Computed values

1. (010) K2BiSbTe4 surface (#12), 6.7 Å film: SevenNet-l3i5 (machine-learned potential) surface formation energy 0.34 J m⁻²